AlCl₃* → AlCl₂* + Cl* on Al-terminated θ-CuAl₂(001) with 21.9 Cu/nm² preadsorbed, simulation cell of 1.46 nm² in the surface plane by optB88-vdW//rev-vdW-DF2 (remark: the same calculation in rev-vdW-DF2 missed its lab check on clean surfaces' barriers; the surface itself rearranges; the layer rearranges into a lower form than its reference; an adsorbed state may be short-lived; the layer has a lower arrangement that the search missed; the barrier may be too high, as the path starts above the reactants' lowest state; the saddle has no imaginary mode on a rigid slab; counts from the reactant's rearranged layer; the top may be too high, as its layer is in a higher form than the reactant's; the layer is metastable; the saddle is mainly another motion than the bond's breaking) -> activation barrier from the adsorbed reactant 1.05 eV
bare rutile SnO2(110), surface O atom (bonded to 2 Sn, and to Mo of the adsorbate; level with the adsorbate-free surface's top heavy atom) beside the adsorbed product of the step MoO2Cl2 → MoO2Cl* + Cl*, coverage 0.78 per nm² by PBEsol ΔSCF on r2SCAN+rVV10 geometries (remark: its lab check passed, but had no case like this; the product may have lower forms) -> core-level O 1s binding energy (from the vacuum level of the adsorbate-free surface, calibrated to one measured line) 536.65 eV, core-level O 1s binding-energy shift (relative to the substrate's own line) -0.18 eV
dimer-reconstructed Si(100)-(2×1) surface with each dimer atom capped by one H, etch step (*Si)2(*SiH)SiH + F2(g) → (*Si)2(*SiH)SiF + HF(g) (F2 replacing H), lateral cell area of 1.18 nm² by r2SCAN+rVV10 -> zero-point correction to the reaction energy (from the separated reactants to the separated products) 0.05 eV
methyl-terminated amorphous SiO₂ with residual OH (2.8 Si-CH₃ and 1.4 OH per nm²), a model of SiOCH, (1-ethyl-1,4-cyclohexadiene)(ethylbenzene)ruthenium adsorbed on a full inhibitor layer of (dimethylamino)trimethylsilane (bound by SiMe3(NMe2) + H* → SiC3H9* + C2H7N; 0.7 per nm²), lateral cell area: 1.45 nm² by transition-state theory on rev-vdW-DF2//r2SCAN+rVV10 (remark: not checked against measurements; crowded by its periodic images; one patch of a glass that a learned potential made; the slab may have a lower form; with estimated vibrations) -> Arrhenius activation energy of molecular desorption (250 °C) 0.65 eV, log10 of the rate constant of molecular desorption in s⁻¹ (150 °C) 11.4, log10 of the rate constant of molecular desorption in s⁻¹ (250 °C) 12.9